First-principles data

crystal; space group; system; theory; remark; isotropic ¹⁷⁷Hf hyperfine coupling a [MHz]; axial ¹⁷⁷Hf hyperfine coupling b (A∥ = a + 2b) [MHz]
monoclinic hafnium(IV) oxide; P2_1/c; hafnium-site lutetium neighboring hafnium-site tantalum, charge +1, spin 1/2, about C1 symmetry, nucleus: Hf with 7 O at 2.06 to 2.18 Å, 2.16 Å from the atom with the most spin; DD-PBE0 on HSE06 geometries; the isotropic part lacks core polarization; -16.4; -0.69